Computed values

We ran r²SCAN on Sc2Co5NiB2 (P4/mbm) and found that its per-atom electron population of the occupied Sc(3d) states is 2.0, its DOS-weighted average of E − E_F over occupied Sc 3d states is -2.58 eV, its per-atom electron population of the occupied Co(3d) states is 7.9, its DOS-weighted average of E − E_F over occupied Co 3d states is -2.13 eV, its per-atom electron population of the occupied Ni(3d) states is 8.7 and its DOS-weighted average of E − E_F over occupied Ni 3d states is -2.31 eV. We ran r²SCAN on MgFe2Pd8 (C2/m) and found that its Bader volume averaged over Mg sites is 5.4 Å3, its Bader volume averaged over Fe sites is 10.7 Å3 and its Bader volume averaged over Pd sites is 16.9 Å3.